- FeMoN$_{2}$ [P6$_{3}$/mmc]: r2SCAN theoretical density 7.69 g/cm^3, energy above the convex hull of competing phases -19 meV/atom, cohesive energy 5.37 eV per atom, DOS at E$_{F}$ 0.38 per eV per atom
- Ba2(SeO3)(SeO4) [P-1]: r2SCAN formation enthalpy -1.9 eV per atom
- CsScBr$_{3}$ [P6$_{3}$/mmc]: HSE06 theoretical minimum vertical gap between the valence and conduction bands 1.76 eV
- YCuZn$_{2}$Te$_{4}$ [R3m]: r2SCAN average volume per atom 28 A^3/atom